Calculated properties

DD-PBE0 on HSE06 geometries predicts that Co on Hf's site in monoclinic HfO2 (P21/c) (charge -1, spin 2, about C1 symmetry, nucleus: O with 1 Co at 2.02 Å and 2 Hf at 2.02 to 2.03 Å, 2.02 Å from the atom with the most spin) has an isotropic part of the ¹⁷O hyperfine tensor of -14.6 MHz, an anisotropic ¹⁷O hyperfine coupling constant b (A∥ = a + 2b) of -5.98 MHz, a ¹⁷O CQ of -2.04 MHz and a site spin magnetisation (Voronoi-cell integration) of 0.149 electrons.